Q: What does HSE06 on r2SCAN geometries give for an In atom (neighbours O at 2.01, 2.07, 2.11 and 2.44 Å; H at 1.82 Å; nearest metal Zn at 2.97 Å; 1.82 Å from the defect) at an O vacancy holding one H (charge 0; as H on metal; the missing O was bonded to 3 In; nearest metals In at 2.1 Å, In at 2.2 Å, In at 2.8 Å, In at 2.9 Å and In at 3.5 Å) in non-crystalline In-Zn oxide of metal composition In:Zn = 2:1 (remark: not checked against measurements; a learned potential made the glass; the structure isn't a minimum in HSE06; this method's Ga and In couplings were 30 to 70% too small in two measured radicals; the isotropic part lacks core polarization; this form is never the stable one in HSE06)?
A: The isotropic hyperfine parameter a for In-115 is 61.7 MHz, the principal ¹¹⁵In hyperfine coupling constant of least magnitude is 57.2 MHz, the ¹¹⁵In A-tensor principal value (middle by absolute value) is 57.8 MHz and the ¹¹⁵In hyperfine interaction along the principal axis of strongest coupling is 70.1 MHz.

Task: estimate the LAK on r2SCAN geometries result for an In atom (neighbours O at 2.06, 2.07, 2.09 and 2.09 Å; nearest metal In at 3.40 Å; 3.56 Å from the defect) at an O vacancy holding one H (charge 0; as H on metal; the missing O was bonded to 2 In, 1 Ga and 1 Zn; nearest metals In at 2.1 Å, Zn at 2.2 Å, In at 2.3 Å, Ga at 3.2 Å and Ga at 3.4 Å) in melt-quenched amorphous InGaZnO<sub>4</sub> (quench rate 270 K/ps) (remark: not checked against measurements; a learned potential made the glass; it may ionize in a larger cell; the isotropic part lacks core polarization; this form is never the stable one in HSE06).
Answer: isotropic hyperfine parameter a for In-115 74.0 MHz, principal ¹¹⁵In hyperfine coupling constant of least magnitude 72.0 MHz, ¹¹⁵In A-tensor principal value (middle by absolute value) 74.0 MHz and ¹¹⁵In hyperfine interaction along the principal axis of strongest coupling 75.0 MHz

Q: What does r²SCAN give for an In atom (neighbours O at 2.07, 2.08, 2.11, 2.14 and 2.19 Å; nearest metal Ga at 3.14 Å; 5.97 Å from the defect) at an O vacancy with one H 6.0 Å away (charge 0; as H on metal; the missing O was bonded to 1 In and 2 Ga; the metals nearest to the vacant site are In at 2.0 Å, Zn at 2.2 Å, Ga at 2.5 Å, Ga at 3.0 Å and In at 3.1 Å) in amorphous oxide with a metal composition of In:Ga:Zn = 2:3:1 (remark: not checked against measurements; a learned potential made the glass; this method's Ga and In couplings were 30 to 70% too small in two measured radicals; the isotropic part lacks core polarization; this form is never the stable one in HSE06)?
A: The isotropic hyperfine parameter a for In-115 is 44.5 MHz, the principal ¹¹⁵In hyperfine coupling constant of least magnitude is 43.4 MHz, the ¹¹⁵In A-tensor principal value (middle by absolute value) is 44.3 MHz and the ¹¹⁵In hyperfine interaction along the principal axis of strongest coupling is 45.7 MHz.

Task: estimate the HSE06 on r2SCAN geometries result for an In atom (neighbours O at 2.06, 2.10, 2.16 and 2.16 Å; nearest metal In at 3.18 Å; 2.01 Å from the defect) at an O vacancy (charge +1; the missing O was bonded to 2 In and 1 Ga; nearest metals In at 2.0 Å, Ga at 2.0 Å, In at 2.0 Å, In at 3.5 Å and In at 3.9 Å) in non-crystalline In-Ga oxide of metal composition In:Ga = 2:1 (remark: not checked against measurements; a learned potential made the glass; the structure isn't a minimum in HSE06; it may ionize in a larger cell; this method's Ga and In couplings were 30 to 70% too small in two measured radicals; the isotropic part lacks core polarization; this form is never the stable one in HSE06).
Answer: isotropic hyperfine parameter a for In-115 1745 MHz, principal ¹¹⁵In hyperfine coupling constant of least magnitude 1701 MHz, ¹¹⁵In A-tensor principal value (middle by absolute value) 1705 MHz and ¹¹⁵In hyperfine interaction along the principal axis of strongest coupling 1827 MHz

Task: estimate the LAK on r2SCAN geometries result for an In atom (neighbours O at 2.06, 2.10, 2.12, 2.15, 2.21 and 2.55 Å; nearest metal Zn at 2.92 Å; 7.58 Å from the defect) at an O vacancy holding one H (charge 0; as H on metal; the missing O was bonded to 3 In and 1 Ga; nearest metals Ga at 1.8 Å, In at 2.3 Å, In at 2.5 Å, In at 2.8 Å and In at 3.5 Å) in amorphous oxide with a metal composition of In:Ga:Zn = 10:1:1 (remark: not checked against measurements; a learned potential made the glass; it may ionize in a larger cell; the isotropic part lacks core polarization; this form is never the stable one in HSE06).
Answer: isotropic hyperfine parameter a for In-115 38.1 MHz, principal ¹¹⁵In hyperfine coupling constant of least magnitude 37.3 MHz, ¹¹⁵In A-tensor principal value (middle by absolute value) 37.3 MHz and ¹¹⁵In hyperfine interaction along the principal axis of strongest coupling 39.7 MHz

Task: estimate the r²SCAN result for an In atom (neighbours O at 2.07, 2.08, 2.15 and 2.26 Å; nearest metal Ga at 2.93 Å; 2.93 Å from the defect) at an O vacancy holding one H (charge 0; as H on metal; the missing O was bonded to 4 In; nearest metals In at 2.1 Å, In at 2.1 Å, In at 2.1 Å, In at 2.6 Å and In at 2.9 Å) in amorphous oxide with a metal composition of In:Ga:Zn = 3:2:1 (remark: not checked against measurements; a learned potential made the glass; it may ionize in a larger cell; this method's Ga and In couplings were 30 to 70% too small in two measured radicals; the isotropic part lacks core polarization; this form is never the stable one in HSE06).
Answer: isotropic hyperfine parameter a for In-115 1919 MHz, principal ¹¹⁵In hyperfine coupling constant of least magnitude 1841 MHz, ¹¹⁵In A-tensor principal value (middle by absolute value) 1846 MHz and ¹¹⁵In hyperfine interaction along the principal axis of strongest coupling 2071 MHz